(010) TiTa₂Mo surface [Immm, #71], 6.9 Å film
functional: MS-B86bl
remark: doubtful: it includes the strain energy of another functional's geometry
surface energy: 2.42 J/m^2